Computed values

r2SCAN predicts that an ultrathin sheet of ZrHf3SeTe7 has an EA of 4.8 eV.
HSEsol predicts that the (010) surface of CaAuBiSe3 in P21/m (8.1 Å film) has an EA of 3.7 eV.
PBEsol predicts that the (11-20) face of TlMgCsCl6 in No. 149 (13.3 Å thick) has an EA of 5.3 eV.
r2SCAN+SOC predicts that the (11-20) face of SnHgCa in No. 186 (9.6 Å thick) has an EA of 3.5 eV.
r2SCAN gives an ultrathin sheet of RhSbSe4 in No. 12 (2-layer slab) an EA of 4.9 eV.
HISS predicts that the (100) face of RaI4 in No. 2 (17.4 Å thick) has an EA of 3.8 eV.
Experiment gives LiI (Fm-3m) an electron affinity of 1.4 eV. LDA gives the (110) face of cubic lithium iodide (4.2 Å thick) an EA of 2.5 eV.
rev-vdW-DF2 predicts that an ultrathin sheet of LaHBr2 in No. 194 (3-layer slab) has an EA of 3.5 eV.
HISS predicts that the (11-20) face of Ba4N2HBr in No. 166 (8.0 Å thick) has an EA of 1.0 eV.
HSE06 predicts that the (010) surface of TiWO5 in Cm (9.4 Å film) has an EA of 5.0 eV.
r2SCAN predicts that the (010) face of SnGe2SeTe2 in No. 8 (8.3 Å thick) has an EA of 4.1 eV.
HSE06 predicts that a (100)-oriented slab of NiRb2Sb2 (slab thickness of about 7 Å, indexed in the ordered cell, Sb atoms nearest the surface replaced with As) has an EA of 1.0 eV.
HSE06 predicts that a neutral S vacancy defect (VS) (site 1 of 2) in a sheet of Mo3S2Se4 (calculated in a cell of 27 atoms) (remark: doubtful) has an EA of 4.1 eV.
r2SCAN gives the (11-20) face of Zn3MgSe3Te in No. 156 (10.3 Å thick) an EA of 3.4 eV.
HSE06 gives the (010) face of TaGaBaO5 in No. 15 (9.4 Å thick) an EA of 3.3 eV.
HSE06+D3 gives a sheet of SbSeCl in P63mc (1 layer) (remark: doubtful) an EA of 5.2 eV.